Calculated properties

Calculations on Li$_6$BiTaO$_8$ [P2] with hybrid DFT (HSE06) yield a volume per atom of 10 A^3/atom. With DFT (r2SCAN), we obtain for the (010) surface of YNiSi$_3$ [Cmmm] (slab: large) a r²SCAN adsorption energy of H of -0.64 eV, a r²SCAN adsorption energy of S of -1.53 eV and a r2SCAN adsorption energy of H relative to that of S of 0.89 eV. With DFT (r2SCAN), we obtain for La$_3$GdW$_6$O$_{24}$ [P1] an enthalpy of formation of -2.9 eV per atom. With DFT (r2SCAN), we obtain for paramontroseite vanadium dioxide [Pnma] a site magnetic moment (max.) of 0.85 Bohr magnetons, a saturation magnetization of 0.37 T, an abs((N_↑ − N_↓)/(N_↑ + N_↓)) at E$_F$ of 100 % and an energy of the lowest non-ferromagnetic order relative to the ferromagnetic state of 14 meV per magnetic atom. As measured, Y2GeO5 (phase not stated) has a density of 4.83 g/cm³. With DFT (r2SCAN), we obtain for yttrium oxyorthogermanate (Y$_2$GeO$_5$) [C2/c] a calculated density of 4.84 g cm⁻³, an E$_{hull}$ (compound itself excluded from the hull) of 2 meV/atom and an atomisation energy per atom of 6.44 eV per atom. Calculations on Ni$_2$TiSi$_2$O$_8$ [P2$_1$/c] with r²SCAN+U yield an enthalpy of formation of -2.5 eV per atom. With DFT (r2SCAN), we obtain for CoAlO$_3$ [R3c] (spin-paired calculation) a volume per atom of 8 A^3/atom. With DFT-PBEsol, we obtain for spinel tin nitride [Fd$\bar{3}$m] a magnetic moment per atom of 0.0 μ_B/atom. Calculations on CaMgAlPN$_4$ [P3$_1$] with r²SCAN, harmonic yield a min ω$_{opt}$(Γ) (r2SCAN, < 0 if imaginary) of 117 cm-1, a highest zone-centre mode frequency from r²SCAN, neglecting LO–TO splitting of 1016 cm-1, a lowest wavenumber of the cell-doubling phonons calculated with r2SCAN (negative if imaginary) of 68 cm-1, a frequency of the leading phonon instability in r²SCAN (negative, 0 if no mode is unstable) of 0 cm-1, a maximum phonon frequency (r2SCAN) of 1038 cm-1 and a ⟨ω$_{ph}$⟩ (r2SCAN) of 491 cm-1. With r²SCAN+rVV10, we obtain for MgThN$_2$ [R$\bar{3}$m] a modulus of rigidity of 48 GPa and a Young's modulus of 129 GPa. With DFT (r2SCAN), we obtain for TiCr$_2$B$_4$ [Immm] (spin-paired calculation) a modulus of rigidity of 237 GPa and a Young's modulus of 560 GPa. Calculations on K$_2$PdS [Cmme] with hybrid DFT (HSE06) yield a calculated smallest direct band-gap energy E$_g$,dir of 2.13 eV, a calculated E$_g$^SOC of 2.09 eV, a calculated density of 3.08 g cm⁻³ and an E$_{hull}$ (compound itself excluded from the hull) of 131 meV/atom.